Calculations on Ag substituting for Cu in CuAsO4 (space group I-4) (1 in 4) with vdW-DF-cx (remark: doubtful: it includes the strain energy of another functional's geometry) yield a substitution energy of 0.86 eV.

With r2SCAN meta-GGA, we obtain for K_Cs (14-fold site) in Cs3PtH5 (space group P4/mbm, no. 127) (1 out of 12) a substitution energy of 0.32 eV.